First-principles data

crystal	symmetry	method	formation energy [eV per atom]
Ba4PdPt3Si4	P-6m2	r²SCAN	-0.82
PbNb₈O₂₁	P2/c, monoclinic	r²SCAN	-2.80